uncovered Mo(110) surface, reaction SiH3(NiPr2) → SiH3* + NiPr2* (dissociative adsorption), 1.12 nm² supercell | rev-vdW-DF2//r2SCAN+rVV10 (remark: not checked against measurements) | adsorption energy before reaction (negative if bound) -2.79 eV | reaction energy (from the separated reactants to the product) -2.90 eV | reaction energy (from the separated reactants to the product, at the best site found) -3.33 eV